DFT results

formula, symmetry, system, theory, remark, result
triclinic MnScThO5, P-1, -, r²SCAN+U, -, calculated minimum vertical gap between the valence and conduction bands 1.89 eV
tetragonal HfNb3Fe3RuAl16, P4mm, -, DFT-r2SCAN, the magnetic order is undecided, largest atomic magnetic moment 2.37 Bohr magnetons; volume magnetization μ0M 0.20 T; absolute value of the spin polarization at EF 45 %; min(E_non-FM) − EFM 3.8 meV per magnetic atom
tetragonal Ti4FeCoRh4Sn4, P-42m, -, DFT-r2SCAN, -, calculated VBM–CBM gap 0.00 eV
tetragonal Cu2SiO4, P42/nnm, -, r²SCAN+U+rVV10, -, G 28 GPa; Young's modulus of elasticity 79 GPa
AlGe3MoN5, P63mc, -, DFT-r2SCAN, -, calculated VBM–CBM gap 0.00 eV
tetragonal Cu2ThO4, P42/nnm, -, r²SCAN+U, -, E(lowest non-altermagnetic order) − E(lowest altermagnetic order) -2.4 meV per magnetic atom
monoclinic KNaBaMgI6, Cc, -, DFT-r2SCAN, -, D_calc 3.68 g/cm^3; formation energy ΔEcp relative to the most competing phases 33 meV atom⁻¹; cohesive energy 2.92 eV/atom
Mn3Au, P4/mmm, -, DFT-r2SCAN, the magnetic order is undecided, net spin moment 0.37 Bohr magnetons per atom
hexagonal TaBeB, P-6m2, "plane: (0 0 1), along: 1 -1 0", DFT-r2SCAN, -, ideal shear strength 48.1 GPa; shear strain at maximum shear stress 24 %
tetragonal YV6W, I4/mmm, -, DFT-r2SCAN, -, E_form 0.31 eV/atom
orthorhombic SnSb2Se3S, Pnma, -, r²SCAN+rVV10, -, calculated VBM–CBM gap 0.67 eV
cubic GdSc3O6, Ia-3, -, DFT-r2SCAN, the magnetic order is undecided, largest atomic magnetic moment 6.83 Bohr magnetons; volume magnetization μ0M 0.64 T; min(E_non-FM) − EFM 0.0 meV per magnetic atom